bare (0001) surface of α-Al2O3, surface Al atom (bonded to 3 O, and to N of the adsorbate; 0.3 Å above the adsorbate-free surface's top heavy atom; one of 2 alike) beside intact adsorbed SiH(NMe2)3, adsorption density 0.73 nm⁻² by r2SCAN+rVV10 => shortest bond length Al-O 1.71 Å, longest bond length Al-O 1.73 Å, bond length Al-N (to the adsorbate) 2.02 Å
organosilicate glass (SiCOH) with one methyl group to each Si (modelled as Si22C22O33H66), reaction Si-CH3 + H2O → Si-OH + CH4 of one molecule with one Si-CH3 bond, at one 1.84 Å bond picked as typical, with the attacked Si bonded to 3 O and 1 C, and the leaving C to 3 H and 1 Si at angles of 111°, 111° and 111° to the bond by rev-vdW-DF2 on r2SCAN+rVV10 geometries (remark: not checked against measurements; the glass is a bond-switching model) => energy of the molecule beside the bond before it reacts (relative to the free gas and the empty glass) -0.52 eV
scandium trialuminide (Al3Sc) (Pm-3m, cubic), Ga substituting for Al at the (111) antiphase boundary, R = 1/2[1-10] by r2SCAN (VASP) (remark: not checked against measurements) => segregation energy (on the site nearest the fault plane, negative if bound) 0.005 eV, segregation energy (on the lowest site near the fault, negative if bound) -0.029 eV
t-Hf0.5Zr0.5O2:Ga (P42/nmc) with 6.25% Ga on the cation sublattice and 1.56% charge-compensating V_O on the O sublattice, Hf15Zr15Ga2O63 SQS supercell, one configuration, matched to the polar phase's (111) plane at -2% biaxial strain, own lowest-energy orientation by PBEsol (remark: the same calculation in r2SCAN+rVV10 missed its lab check; the tetragonal cell is distorted, and is tetragonal only on average; the cell is held, and may deform if free) => mean static permittivity (at fixed strain) 29.0, static permittivity normal to the film (at fixed strain, with its fourfold axis at about 55° to the film's normal) 25.2, lowest principal static permittivity (at fixed strain) 19.1, middle principal static permittivity (at fixed strain) 27.3, highest principal static permittivity (at fixed strain) 40.5